First-principles data

HSE gives the Ni5As(110) surface (C2/m) (12.2-Å-thick slab) a workfunction of 4.94 eV.